Computed values

LaAlO₃(100) slab (I4/mcm, No. 140), 5.4-Å-thick slab; DFT (PBE); ionisation energy: 5.6 eV
CuPt-ordered InGaSb2 (R3m), (11-20) surface, 9.1 Å film; AM05; ionisation energy: 4.5 eV
SrF₂, (111) surface slab, slab thickness of about 10 Å; hybrid DFT (HSE06); ionisation energy: 9.2 eV
Li₂FCl(11-20) slab (P3m1, No. 156), 14.2-Å-thick slab; RPBE; ionisation energy: 7.3 eV
Bi₂InSbS₂Te₄ (Pm, No. 6), two-dimensional crystal, 1-layer-thick film; PBE+D3(BJ) (remark: doubtful); ionisation energy: 5.2 eV
InAl₃N₄(11-20) slab (P3m1, No. 156), 8.0-Å-thick slab; DFT (PBEsol); ionisation energy: 5.4 eV
InAlN2 (P3m1), (11-20) surface, 5.0 Å film; DFT (PBEsol); ionisation energy: 5.2 eV
AlBN₂(11-20) slab (P3m1, No. 156), 5.7-Å-thick slab; DFT (r2SCAN); ionisation energy: 5.4 eV